ordered PtSe0.5S0.5 (#69); r²SCAN; avg. distance from Se to its 4 NNs 2.409 Å